Computed values

β-silicon nitride, substitutional carbon on the silicon site, orientationally averaged, 1×10²⁰ cm⁻³ defects in the -2 charge state, C displaced from the lattice site on relaxation, without phonon–carrier scattering / r2SCAN + T-matrix and Boltzmann transport (remark: this method missed its lab check on dopants that give free carriers; the defect's scattering is probably a little low; this method makes the pure crystal's conductivity far too high; a defect's relative effect may be much too large) / reduction in lattice thermal conductivity at 300 K: 44 %
Nb$_3$Al$_2$N [P4$_1$32], DFT-r2SCAN optimised crystal structure / LAK / ρ₀λ figure of merit in the constant-mean-free-path approximation: 40.4 ×10⁻¹⁶ Ω m²
α-cristobalite SiO2(101) with 4.9 single silanols per nm², surface O atom (bonded to Si, and to Si of the adsorbate; 0.1 Å above the adsorbate-free surface's top heavy atom) beside the adsorbed product of the step O-SiH(NMe2)2* → O-SiH(NMeCH2)* + HNMe2 (earlier: SiH(NMe2)3 binds at O-H and loses NMe2 as HNMe2), coverage 0.61 per nm² / r2SCAN ΔSCF on r2SCAN+rVV10 geometries (remark: its lab check passed, but had no case like this; the product may have lower forms) / O 1s BE (vs. E$_{vac}$ of the adsorbate-free surface, one-point calibration to experiment): 538.25 eV / O 1s relative binding energy (substrate line set to zero): 0.28 eV / ΔBE_initial(O 1s) vs. substrate peak: 0.27 eV / final-state (screening) contribution to the O 1s binding energy shift from the substrate line: 0.01 eV
adsorbed SiCl + adsorbed H → adsorbed HCl + adsorbed Si over Mo(111) / rev-vdW-DF2 (remark: this method missed its lab check; probably too high; only an estimate, as no saddle converged; a reactant or product has no intact minimum) / E$_a$ relative to separately adsorbed reactants: 1.31 eV
Ga$_2$O$_3$ with an amorphous structure, Ga atom (bonded to 5 O; 3.56 Å from the defect) at interstitial H (charge -1; as a hydroxyl; nearest metals Ga at 2.4 Å, Ga at 2.7 Å, Ga at 3.6 Å, Ga at 3.7 Å and Ga at 3.7 Å) / r2SCAN (remark: not checked against measurements; a learned potential made the glass; metals trap two of the electrons, and in HSE06 such forms are almost never as stable as charge +1; without the cell's charged background, about 0.2 eV higher per unit of positive charge; with the core hole its sign may differ) / initial-state gallium 1s core-electron binding energy minus its mean value in the film without defects: -0.01 eV / defect-induced initial-state shift in the Ga 1s binding energy of the same atom: 0.11 eV
O dangling bond (backed by one Si) near the interface of SiO2 on Si(001) under 1.5% biaxial tension, distance from interface 1 into the amorphous SiO$_2$: 5.4 Å / HSE06 (remark: one site in one model) / net spin magnetic moment in charge state -1: 0.00 Bohr magnetons / nearest-neighbor distance of the O atom, to Si, charge state -1: 1.533 angstrom / q$_{IAO}$(O), charge state -1: -1.06 e
β-ZrF$_4$(100) with one ZrF$_4$ adunit, reaction Zr* + TMEDA(g) → Zr(TMEDA)* (TMEDA = tetramethylethylenediamine) at the added Zr atom (originally bonded to 6 F), lateral cell area of 1.54 nm² / r2SCAN+rVV10 (remark: not checked against measurements) / reaction energy of ligand uptake: -2.88 eV
gaseous Ga(CH5N)H3 (CH5N has SMILES CN), from the crystal with space group C2/c, 4 formula units per primitive cell / rev-vdW-DF2 / electric dipole moment: 4.97 D / harmonic frequency of the softest vibrational mode: 86 cm-1 / mean Ga–N bond distance: 2.146 angstrom
the gas-phase ion-pair formation e⁻ + LiI → Li⁺ + I⁻ + e⁻ / r2SCAN-D4//ωB97X-D3(BJ) (remark: not checked against measurements) / minimum energy thermochemically required for the reaction at 0 K: 5.85 eV
O-deficient, La-doped monoclinic ZrO$_2$ (P21/c), 12.5% of cation sites holding La and 3.12% of O sites empty for charge neutrality, 0% biaxial strain relative to the polar phase's (001) plane, lowest-energy orientation for this phase, one Zr$_{28}$La$_4$O$_{62}$ SQS cell / LDA (remark: not checked against measurements) / shortest pseudocubic lattice parameter: 5.094 angstrom / b$_{pc}$ (a$_{pc}$ ≤ b$_{pc}$ ≤ c$_{pc}$): 5.204 angstrom / long-axis lattice parameter of the pseudocubic cell: 5.327 angstrom
native cobalt oxide, modelled as wurtzite CoO(0001) with 5.7 bridging OH/nm², reaction O-H* + HfCp(OMe)3 → O-Hf(OMe)3* + CpH (HfCp(OMe)3 = (cyclopentadienyl)trimethoxohafnium), lateral cell area: 1.40 nm² / r2SCAN+rVV10 (remark: not checked against measurements; other bonds change too) / reaction energy from the separated reactants to the adsorbed products: -2.14 eV / ΔE$_{rxn}$ (separated reactants → separated products): -1.65 eV / desorption energy of the gaseous by-product: 0.49 eV
diamond cubic Si [Fd-3m], Sn on Si's site next to interstitial C, charge +1, spin 1/2, about Cs symmetry, nucleus: Si with 1 C at 1.78 Å and 3 Si at 2.31 to 2.65 Å, 1.78 Å from the atom with the most spin / r2SCAN on HSE06 geometries (remark: sensitive to the k-mesh) / net spin within the atom's Voronoi cell: 0.005 electrons
B-tantala, silicon at an interstitial site / HSE06 (remark: a lower state may be missing; the host's gap is unsure; this method missed its lab check) / (4+/3+) level relative to the valence band maximum: 3.98 eV / (4+/3+) level's depth below the conduction band minimum: 0.78 eV
H-transfer step from adsorbed CH$_3$C(C)C(C)CH$_2$ to the Ru(10$\bar{1}$1) surface, CH$_3$C(C)C(C)CH$_2$* → CH$_3$C(C)C(C)CH* + H* / harmonic transition-state theory on rev-vdW-DF2 (remark: this method missed its lab check on barriers) / log10 of the forward rate coefficient in s⁻¹ at 200 °C: 7.3 / log10 of the forward rate coefficient in s⁻¹ at 300 °C: 8.4 / log10 of the forward rate coefficient in s⁻¹ at 400 °C: 9.1 / log10 of the reverse rate coefficient in s⁻¹ per surface site at 300 °C, for unit coverages of the reacting species: 7.2
Al_Hf + V_O complex at the (100)-plane 180° domain wall in Pca2₁ orthorhombic HfO$_2$, with the tetragonal pattern reversed and the polar layers in register, charge +1, defect at (0, 0, 0) and (0.25, -0.25, 0.25) of the non-polar parent's cell, 3-fold O site, one defect per 51 Å² of wall / LDA on r2SCAN+rVV10 geometries (remark: not checked against measurements; the defect changes its form as the wall passes; uncorrected for its images' field, which can attract the wall) / energy difference between the two domains (absolute value): 0.022 eV
Ge(001)-2x1:H, reaction H* + H* → H2(g) (recombinative desorption) at the two atoms of one dimer (Ge-H and Ge-H), 2.56 nm² slab cell / transition-state theory on rev-vdW-DF2//r2SCAN+rVV10 (remark: r2SCAN+rVV10 missed its lab check on barriers) / log10(k/s⁻¹) at 300 °C: -1.6 / log10(k/s⁻¹) at 400 °C: 0.7 / log10(k/s⁻¹) at 500 °C: 2.4
solid Rh(cod)(C5H5), hypothetical P21/c molecular crystal with 4 formula units in the primitive cell, packing taken from the Co analog / rev-vdW-DF2 (remark: this method missed its lab check on differences between like compounds) / zero-point energy change on sublimation: -2.6 kJ/mol
the gas-phase dissociative electron attachment e⁻ + SeCl(SMe) → Se(SMe)⁻ + Cl / B2GP-PLYP-D3(BJ)//ωB97X-D3(BJ) (remark: not checked against measurements) / minimum energy thermochemically required for the reaction at 0 K: 0.52 eV
H$_3$PO$_4$-induced Al–O bond scission in Al(OH)$_2$(H$_2$O)-OSi(OH)$_3$ (a cluster representing aluminum silicate) in water, 3 additional explicit water molecules, 1 M etchant, pathway in which the metal first binds the incoming group / ωB97M-V/SMD//B3LYP-D4 (remark: this method missed its lab check; includes the metal's uptake of water; the metal may hold too few waters; forms with a further bridge, which can be much lower, were left out) / electronic energy of the third intermediate relative to the separated reactants (with the bond whole and a new group other than water on the metal): -107.9 kJ/mol / E$_{el}$(TS4, Al–O cleavage) − E$_{el}$(separated reactants): -90.9 kJ/mol / product complex (PC) electronic energy relative to infinitely separated reactants: -99.8 kJ/mol
gas-phase reaction BMe2(NHtBu) → BMe2(NH2) + Me2C=CH2 / CCSD(T)//PBE0-D3(BJ) (remark: not checked against measurements) / enthalpy of activation, ΔH‡, at T = 298 K for one step: 341.5 kJ/mol
amorphous InGaZnO$_4$ with a low mass density of 4.75 g cm⁻³, O atom (bonded to 1 In, 1 Ga and 1 Zn; 2.79 Å from the defect) at an O vacancy holding two H (charge +2; as one H on metal and a hydroxyl; the missing O was bonded to 2 In, 1 Ga and 1 Zn; nearest metals Ga at 1.9 Å, In at 2.2 Å, In at 2.6 Å, Zn at 2.6 Å and Zn at 3.5 Å) / r2SCAN (remark: such values missed their lab check; a learned potential made the glass) / C_Q (e²qQ/h) of ¹⁷O: 5.54 MHz / EFG tensor asymmetry: 0.07
bare (110) face of tungsten, reaction Si2Cl6 → Si2Cl5* + Cl* at a full inhibitor layer of butanethiol (bound by BuSH → C4H9* + S* + ½ H2; 2.7 per nm²), lateral cell area: 1.48 nm² / optB88-vdW//r2SCAN+rVV10 (remark: not checked against measurements; an unconfirmed saddle) / energy of the transition state with respect to the separated reactants: 0.02 eV / barrier height measured from the adsorbed state: 0.88 eV / change in transition-state energy on inhibition, inhibited minus uninhibited, most favourable site on each surface: 0.53 eV
gaseous Ir(thd)(CO), name: carbonyl(2,2,6,6-tetramethyl-3,5-heptanedionato)iridium / PBE0-D3(BJ)//ωB97X-D3(BJ) (remark: not checked against measurements) / vertical ionization potential: 7.34 eV / adiabatic ionisation energy: 7.24 eV / VEA: 1.20 eV / EA_adiab: 1.62 eV / anion vertical detachment energy: 2.28 eV
single gold adatom on suspended monolayer GaSe without defects / rev-vdW-DF2 on r2SCAN+rVV10 geometries (remark: the same calculation in r2SCAN+rVV10 missed its lab check) / E$_b$ at the lowest-energy site, relative to the free atom (positive = bound): 1.45 eV